DFT results

According to DFT-PBE, Ba₃ZrHf₂O₉ (No. 123) (remark: doubtful) has a hole conductivity effective mass (directional harmonic mean) of 1.264 m₀.
According to PET-OMAD-S (machine-learned potential), Li₂PtCd (No. 216) has a cell volume per atom of 15.6 A^3/atom.
According to PET-OMat-S (machine-learned potential), Fe₉Ga₂Si (No. 139) has a minimum optical phonon frequency ω_min at the Γ point (imaginary modes negative) of 110.2 cm^-1.
At the PET-OMat-S (machine-learned potential) level, KPd₂As₂ (No. 123) shows a G_Hill of 29.45 GPa, a modulus of elasticity (Hill average) of 75.78 GPa, a C11 of 115.3 GPa, a C12 of 20.11 GPa, a C13 of 45.64 GPa and a C33 of 80.40 GPa.
At the DFT-PBE level, InGaAlAs₃ (No. 156) shows an a-axis lattice constant of 4.166 Å, a cell length c of 10.22 Å, a theoretical density of 4.718 g/cm3 and an average nearest-neighbor distance of 2.511 Å.
According to DFT-PBEsol, ZrCrN₂ (No. 164) (remark: not the ground state) has a minimum optical phonon frequency ω_min at the Γ point (imaginary modes negative) of 173.9 cm^-1.
At the rev-vdW-DF2 level, Ge2Sc2Te5 (P-3m1) (-0.75% uniaxial strain along [0001]) shows an a-axis lattice constant of 4.176 Å, a cell length c of 16.93 Å, a theoretical density of 5.672 g/cm3, an average nearest-neighbor distance of 2.915 Å, a d_min(Te–first shell) of 2.842 Å and a longest Te bond length in the first coordination shell of 3.062 Å.
According to TPSS, a sheet of WMoS4 (+1.5% biaxial strain in its plane) has a computed minimum direct energy gap of 1.568 eV.
At the MACE-MPA-0 (machine-learned potential) level, a sheet of WMoSe4 (+2.25% uniaxial strain in its plane, at right angles to a shortest lattice vector) shows a minimum optical phonon frequency ω_min at the Γ point (imaginary modes negative) of 97.92 cm^-1.
According to DFT (LDA), ordered Cd₀.₅Zn₀.₅S (No. 187) has a computed band gap of 0.33 eV.
At the WC level, Pd₂Ga (No. 189) shows a near-Fermi-level density of states (DOS, window half-width ≈ 0.2 eV) of 0.466 states/eV per atom.
At the PET-OMat-S (machine-learned potential) level, Cr2WMoN4 (P3m1) (-2.4% biaxial strain in the (0001) plane) shows a cell volume per atom of 8.9 A^3/atom.